Calculated properties

alpha-SnO, H_i-K_Sn associate, net charge 0 e; DFT (r2SCAN) (remark: such values missed their lab check, which had only other elements); initial-state Sn 3d core-level binding energy shift relative to the pristine crystal for an atom 2.5 Å from the defect center 0.15 eV; Sn 3d ΔBE (initial state, defective minus perfect crystal, 2-atom average at 2.6 Å from the defect center) 0.02 eV; Sn 3d ΔBE (initial state, defective minus perfect crystal, 2-atom average at 4.0 Å from the defect center) -0.18 eV; initial-state Sn 3d core-level binding energy shift relative to the pristine crystal for an atom 4.3 Å from the defect center 0.05 eV; initial-state Sn 3d core-level binding energy shift relative to the pristine crystal for an atom 4.5 Å from the defect center 0.06 eV; initial-state Sn 3d core-level binding energy shift relative to the pristine crystal for an atom 4.7 Å from the defect center 0.01 eV